{"compound": "ZrTi2NiPd3As4", "space_group": "Pm", "method": "DFT-r2SCAN", "avg. Bader vol. (Zr) [Å3]": 13.4, "avg. Bader vol. (Ti) [Å3]": 10.7, "avg. Bader vol. (Ni) [Å3]": 12.8, "avg. Bader vol. (Pd) [Å3]": 18.1, "avg. Bader vol. (As) [Å3]": 20.5}
{"compound": "V2P5O16", "space_group": "P2/c", "method": "r²SCAN+U", "avg. Bader vol. (V) [Å3]": 7.2, "avg. Bader vol. (P) [Å3]": 2.8, "avg. Bader vol. (O) [Å3]": 16.0}